Computed values

r2SCAN+rVV10 run on rubidium potassium sulfide RbKS (Pnma) finished: mean force-constant self-term for Rb = 25 N/m, mean force-constant self-term for K = 41 N/m, mean force-constant self-term for S = 50 N/m